According to r²SCAN+rVV10, CaCd2ZnTe4 (space group I-4) has a volume of 35.0 Å³ per atom.

At the r²SCAN+D4 level, ZrTa2Se6 (space group P-31m) shows a volume of 23.5 Å³ per atom.